{"compound": "cubic CaVO3", "method": "LDA+U", "electronic density of states near the Fermi level (within about 0.2 eV) [states/eV per atom]": 0.255, "spin polarization around the Fermi energy [%]": 99.95, "maximum local spin moment [μ_B]": 1.036}
{"compound": "LuV2", "space_group": "P6/mmm", "system": "on the lattice of UV2", "method": "HSE06", "electronic density of states near the Fermi level (within about 0.2 eV) [states/eV per atom]": 0.799, "mean carrier speed at the Fermi energy [10⁵ m/s]": 2.695}
{"compound": "2H-TaSe2", "space_group": "P6_3/mmc, #194", "method": "OFR2", "electronic density of states near the Fermi level (within about 0.2 eV) [states/eV per atom]": 0.820}
{"compound": "PtNiCu3Al5", "space_group": "P4mm, #99", "method": "r2SCAN", "electronic density of states near the Fermi level (within about 0.2 eV) [states/eV per atom]": 0.218, "single-crystal elastic constant C11 [GPa]": 189.2, "single-crystal elastic constant C12 [GPa]": 121.1, "single-crystal elastic constant C13 [GPa]": 146.3, "single-crystal elastic constant C44 [GPa]": 111.3}
{"compound": "PdTe2", "space_group": "P-3m1, #164", "system": "+3% (10-10) biaxial strain", "method": "LDA", "electronic density of states near the Fermi level (within about 0.2 eV) [states/eV per atom]": 0.495, "mean carrier speed at the Fermi energy [10⁵ m/s]": 6.320, "strain energy per atom [meV per atom]": 13.20, "average in-plane stress (tensile positive) [GPa]": 2.933}
{"compound": "Hf3Ru4Zn", "space_group": "R-3m", "method": "r2SCAN+D3(BJ)-ATM", "electronic density of states near the Fermi level (within about 0.2 eV) [states/eV per atom]": 0.467}
{"compound": "Fe2Ni", "space_group": "P-3m1", "system": "-2% biaxial strain in the (11-20) plane", "method": "PBEsol", "electronic density of states near the Fermi level (within about 0.2 eV) [states/eV per atom]": 1.385, "mean carrier speed at the Fermi energy [10⁵ m/s]": 2.552, "maximum local spin moment [μ_B]": 2.271, "average in-plane stress (tensile positive) [GPa]": -7.690}
{"compound": "Sc4Sb3Se", "space_group": "Cmmm, #65", "method": "PBEsol", "electronic density of states near the Fermi level (within about 0.2 eV) [states/eV per atom]": 0.320}
{"compound": "delta-TaNi3", "system": "-1.5% (001) biaxial strain", "method": "r2SCAN", "electronic density of states near the Fermi level (within about 0.2 eV) [states/eV per atom]": 0.571, "strain energy per atom [meV per atom]": 7.010, "average in-plane stress (tensile positive) [GPa]": -6.183}
{"compound": "Zr3O", "space_group": "P6322", "system": "+0.5% biaxial strain in the (0001) plane", "method": "r2SCAN", "electronic density of states near the Fermi level (within about 0.2 eV) [states/eV per atom]": 0.631, "strain energy per atom [meV per atom]": 0.706, "average in-plane stress (tensile positive) [GPa]": 1.299}
{"compound": "NbZrInC", "space_group": "P-3m1, #164", "method": "r2SCAN+SOC", "electronic density of states near the Fermi level (within about 0.2 eV) [states/eV per atom]": 0.313}
{"compound": "FeTi2Ge2", "space_group": "P4/mbm, #127", "method": "WC", "electronic density of states near the Fermi level (within about 0.2 eV) [states/eV per atom]": 0.605, "spin polarization around the Fermi energy [%]": 1.31, "maximum local spin moment [μ_B]": 1.194}
{"compound": "V2GaC MAX phase", "method": "vdW-DF3-opt1", "electronic density of states near the Fermi level (within about 0.2 eV) [states/eV per atom]": 0.577}
{"compound": "AgTeS2", "space_group": "Pmn2_1, #31", "system": "(010)-plane biaxial strain: +2%, cell clamped out of plane", "method": "LDA", "remark": "doubtful: the average over energy may be far from the value at the Fermi level itself, and can even change the other way", "electronic density of states near the Fermi level (within about 0.2 eV) [states/eV per atom]": 0.210}
{"compound": "Gd2Rh3Al", "space_group": "R-3m, #166", "system": "at 2.5 GPa", "method": "HSE06", "electronic density of states near the Fermi level (within about 0.2 eV) [states/eV per atom]": 0.304, "spin polarization around the Fermi energy [%]": 18.54, "maximum local spin moment [μ_B]": 7.117}
{"compound": "PdAu5Cu4", "space_group": "Cmmm", "method": "WC", "electronic density of states near the Fermi level (within about 0.2 eV) [states/eV per atom]": 0.281}
{"compound": "TiNi2Al5", "space_group": "Cm, #8", "method": "r2SCAN+rVV10", "electronic density of states near the Fermi level (within about 0.2 eV) [states/eV per atom]": 0.415}
{"compound": "IrSnSe4", "space_group": "P2/m, #10", "method": "MS0", "electronic density of states near the Fermi level (within about 0.2 eV) [states/eV per atom]": 0.387}
{"compound": "rutile-type RuO2", "system": "+1% (110) biaxial strain", "method": "MS-B86bl", "electronic density of states near the Fermi level (within about 0.2 eV) [states/eV per atom]": 0.494, "strain energy per atom [meV per atom]": 3.824, "average in-plane stress (tensile positive) [GPa]": 6.229}
{"compound": "MnCo2Zn", "space_group": "Fm-3m", "method": "PBEsol+SOC", "electronic density of states near the Fermi level (within about 0.2 eV) [states/eV per atom]": 1.190, "maximum local spin moment [μ_B]": 2.557, "largest absolute orbital contribution to an atom's magnetic moment [μ_B]": 0.021}
{"compound": "Pb2Si2CGe3", "space_group": "Cmm2, #35", "method": "HSE06", "electronic density of states near the Fermi level (within about 0.2 eV) [states/eV per atom]": 0.299}
{"compound": "NbW2S3Se3", "space_group": "P3m1, #156", "method": "HSE06+D3(BJ)", "electronic density of states near the Fermi level (within about 0.2 eV) [states/eV per atom]": 0.204}
{"compound": "LaCdIn2Al4", "space_group": "P4/mmm, #123", "method": "r2SCAN", "electronic density of states near the Fermi level (within about 0.2 eV) [states/eV per atom]": 0.320}
{"compound": "HfN", "space_group": "P-62m", "system": "-1.5% biaxial strain in the (0001) plane", "method": "PBEsol", "remark": "doubtful: the average over energy may be far from the value at the Fermi level itself, and can even change the other way", "electronic density of states near the Fermi level (within about 0.2 eV) [states/eV per atom]": 0.554}